DFT results

## S hopping along Si³⁺-O-Si⁴⁺ at a Si(110)/SiO2 interface, model C (across 13: Si-O-Si 136°)
HSE results
hopping barrier: 1.41 eV